According to r2SCAN, the (001) facet of iron copper germanide (Fe₂CuGe₂) (Pnma, No. 62) has an E_surf of 1.26 J/m2. At the r2SCAN level, the (201̄) facet of beta-Lu₂Si₂O₇ shows an E_surf of 1.30 J/m2. At the r2SCAN level, the (110) facet of GaGeO₃ (C2/c, No. 15) shows an E_surf of 0.20 J/m2. At the r2SCAN level, the (112) surface of Rb2OsO5 (I4mm) shows an E_surf of 0.17 J/m2. At the r2SCAN+rVV10 level, the (100) facet of mercury zinc telluride (HgZnTe₂) (I4̄2d, No. 122) shows an E_surf of 0.39 J/m2. According to r2SCAN, the (211) facet of strontium mercury chloride (SrHgCl₄) (I4₁/a, No. 88) has an E_surf of 0.22 J/m2. At the r2SCAN level, the (213̄0) facet of tantalum aluminum boride (Ta₅Al₃B) (P6₃/mcm, No. 193) shows an E_surf of 2.57 J/m2. At the r2SCAN level, the (010) facet of strontium hafnium oxide (Sr₃Hf₂O₇) (Ccce, No. 68) shows an E_surf of 0.81 J/m2. According to r2SCAN, the (211) facet of intermetallic CrAl₇ (Fm3̄m, No. 225) has an E_surf of 1.23 J/m2. At the r2SCAN level, the (311) facet of PoO₂ (Fm3̄m, No. 225) shows an E_surf of 0.55 J/m2. At the r2SCAN level, the (100) facet of barium lanthanum oxide (BaLa₂O₄) (Fd3̄m, No. 227) shows an E_surf of 0.84 J/m2. At the r2SCAN level, the (201) facet of yttrium platinum carbide (Y₆Pt₂C) (C2/m, No. 12) shows an E_surf of 1.01 J/m2. At the r2SCAN+rVV10 level, the (001) surface of CsZn4As3 (P4/mmm) (remark: may be polar) shows an E_surf of 0.74 J/m2. According to r2SCAN, the (211) facet of LaGeH (Pnma, No. 62) has an E_surf of 0.98 J/m2. At the r2SCAN+rVV10 level, the (401) facet of intermetallic SrPd₂Sn₄ (Cmcm, No. 63) shows an E_surf of 0.94 J/m2. According to r2SCAN, the (100) facet of cubic Laves phase ZrW₂ has an E_surf of 3.34 J/m2. According to r2SCAN, the (110) surface of galena (PbS) (Fm-3m) has an E_surf of 0.30 J/m2. According to r2SCAN+rVV10, the (010) facet of mercury beryllium telluride (Hg₂BeTe₃) (Cmc2₁, No. 36) has an E_surf of 0.30 J/m2. According to r2SCAN, the (011) surface of Na2HgF6 (Pnnm) has an E_surf of 0.31 J/m2. According to r2SCAN, the (210) facet of holmium cadmium telluride (Ho₂CdTe₄) (Fd3̄m, No. 227) has an E_surf of 0.53 J/m2. At the r2SCAN+rVV10 level, the (100) facet of Ca₃NF₃ (Pm3̄m, No. 221) shows an E_surf of 0.70 J/m2. At the r2SCAN level, the (121) facet of nickel manganese iron oxide (NiMnFeO₄) (Imma, No. 74) shows an E_surf of 1.37 J/m2. According to r2SCAN, the (011̄3) facet of lithium cadmium oxide (Li₂Cd₅O₅) (P3m1, No. 156) has an E_surf of 0.61 J/m2. According to r2SCAN+rVV10, the (001) facet of GeSiS₄ (I4̄, No. 82) has an E_surf of 0.74 J/m2.